Calculated properties

Formula & Symmetry & Case & Method & Remark & Result \\
\hline
amorphous InGaZnO4 of low density (5.24 g/cm³) & - & O atom (bonded to 1 In, 2 Ga and 1 Zn; to 1 In and 2 Ga without the defect; 2.95 Å from the defect) at an O vacancy with one H 4.2 Å away (charge -1; as H on metal; the missing O was bonded to 2 In and 1 Zn; the metals nearest to the vacant site are In at 1.6 Å, In at 1.8 Å, Zn at 2.2 Å, Zn at 2.6 Å and In at 3.4 Å) & LAK on r²SCAN geometries & such values missed their lab check; a learned potential made the glass; metals trap two of the electrons, and in HSE06 such forms are almost never as stable as charge +1 & C_Q (e²qQ/h) of ¹⁷O -3.12 MHz \\
AlH(CH3)2* → AlH(CH3)* + CH3* on Al-terminated RuAl(100) with 11.2 CO nm⁻² preadsorbed & - & 1.07 nm² surface supercell & r²SCAN+rVV10//rev-vdW-DF2 & the same calculation in rev-vdW-DF2 missed its lab check on clean surfaces' barriers; the layer rearranges into a higher form than its reference, and a lower one may exist; the barrier may be too low, as DFT didn't follow the whole path & transition-state energy relative to the gas-phase reactant 1.30 eV \\
AlF3 & - & fluorine recoil atom, α-AlF3, 2-fold coordinated by Al, 176-atom supercell at 0 K, recoil along [-0.74 -0.26 1 0.58], 97° from the nearest bond direction, impact parameter 0.1 Å to the F atom 2.9 Å ahead, single trajectory at 24.8 eV recoil energy & RPBE on r²SCAN geometries & not checked against measurements & max. PE over trajectory frames (perfect lattice taken as zero) 15.96 eV \\
tetragonal SrTiO3 & I4/mcm & F on O's site next to Mg on Ti's site, charge 0, spin 1/2, on the O site with 4 Sr and 2 Ti at a mean 2.49 Å, about C1 symmetry, nucleus: Ti with 6 O at 1.85 to 2.09 Å, 2.02 Å from the atom with the most spin & HSE06 & this charge is never the stable one; some of the distortion may be the host's own & ⁴⁷Ti hyperfine matrix eigenvalue with the smallest absolute value 3.28 MHz; intermediate-magnitude principal value of the ⁴⁷Ti hyperfine tensor 4.00 MHz; ⁴⁷Ti principal hyperfine coupling constant (largest in magnitude) 4.26 MHz; core correction A_1c to the isotropic ⁴⁷Ti HFCC -1.57 MHz \\